We ran DD-PBE0 on HSE06 geometries on Al on Hf's site in monoclinic HfO2 (space group P21/c) (charge 0, spin 1/2, about C1 symmetry, nucleus: O with 3 Hf at 2.04 to 2.17 Å, 2.74 Å from the atom with the most spin) (remark: a lower, rearranged state exists) and found that its isotropic ¹⁷O HFCC is -8.72 MHz, its b(¹⁷O) in A∥ = a + 2b is -7.56 MHz, its C_Q(¹⁷O) is 1.23 MHz and its N↑ − N↓ in the atom's Voronoi cell is 0.042 electrons.